DFT results

Task: estimate the r²SCAN+rVV10 result for the etch step (*Si)3SiH + H2O(g) → (*Si)2SiH(OH) + *SiH (H2O breaking the Si-Si back bond) on Si(111), with one H on each top Si atom (1.15 nm² cell) (remark: not checked against measurements).
Answer: adsorption energy before reaction (negative if bound) -0.11 eV and reaction energy (from the separated reactants to the product) 0.09 eV